Calculated properties

| Crystal | Space group | Case | Method | Remark | Result |
|---|---|---|---|---|---|
| Li2HgBr4 | P-42m | neutral bromine vacancy defect, 28-atom cell | DFT-HSE06 | doubtful | calculated largest energy gap near the Fermi level 1.612 eV |
| Cs3SO4F | P-43m | neutral H interstitial, 36-atom cell | optPBE-vdW | doubtful: differences from other cells or methods may come from unequal k-meshes, smearings or other settings | maximum spin magnetic moment on a single atom 0.362 μ_B |
| TiV2C2 | R-3m | (11-20) surface, 10.3 Å film | r2SCAN+D3(BJ) | - | surface formation energy 3.99 J/m^2 |
| Pt6Ag3AuCu4 | P1 | - | EAM (force field) | - | Voigt–Reuss–Hill shear modulus 55.38 GPa; VRH Young's modulus 152.0 GPa; highest zone-center phonon frequency of the computed cell 216.5 cm-1; mixing energy relative to Pt3Ag2Cu2 and Pt3Au2Cu2 in the C2/m structure -4.156 meV atom⁻¹; polycrystalline Poisson's ratio ν (Hill average) 0.372; v_L (polycrystal) 4.090 km/s |
| Na3TeH | P63/mmc | iodine-for-tellurium substitution, 1 in 6 | PBEsol+D3(BJ) | doubtful: it includes the strain energy of another functional's geometry | substitutional energy 0.65 eV |
| La2CoPtO6 | P21/c | (010) surface, 5.8 Å film | DFT-HSE06 | - | calculated electronic band gap 1.07 eV |
| La2Sc2Sb2P | I4/mmm | (100) surface, 9.6 Å film | DFT-HSE06 | - | DOS near E_F (about ±0.2 eV) 0.844 states/eV per atom |
| MgY4Zn2Al | R-3m | - | PET-OMat-S (machine-learned potential) | - | elastic stiffness coefficient c44 24.12 GPa; polycrystalline Poisson's ratio ν (Hill average) 0.262; v_L (polycrystal) 4.420 km/s; polycrystalline transverse sound velocity 2.510 km/s; Debye temperature from elastic wave velocities 287.2 K |
| litharge (plumbous oxide) | - | silver-for-lead substitution, 12.5% Ag | PBEsol+D3 | - | total magnetization of the cell 1 μ_B; maximum spin magnetic moment on a single atom 0.375 μ_B |
| cesium calcium tribromide (100) surface | Cmcm | 6.4 Å film | HSE12s | - | VBM depth below vacuum 5.72 eV |
| La8As3P3N | R-3m | sulfur-for-phosphorus substitution, 1 in 6 | DFT-HSE06 | - | substitutional energy -1.30 eV |
| SrNi2ZnF8 | Cmmm | - | r2SCAN+rVV10 | - | maximum spin magnetic moment on a single atom 1.758 μ_B |